{"compound": "Co on Si's site near the interface of pseudomorphic Si0.75Ge0.25 on Si(001)", "system": "2.1 Å from interface 1 on the Si0.75Ge0.25 side, site with 4 Si neighbors", "method": "hybrid DFT (HSE06)", "remark": "one site in one model; this method missed its lab check", "isotropic Co-59 hyperfine coupling of the atom with the most spin (charge state 0) [MHz]": -203.9}